1. Ge2Hg3Ni8Zn3 (space group No. 38): OFR2 (remark: doubtful: it includes the strain energy of another functional's geometry) energy of formation 0.0 eV/atom
2. AlHfPd5 (space group No. 123): optB88-vdW (remark: doubtful: it includes the strain energy of another functional's geometry) energy of formation -0.8 eV/atom